## ScPtNiZn (I-4m2)
r²SCAN results
remark: without LO-TO splitting
highest zone-center phonon frequency: 282 cm⁻¹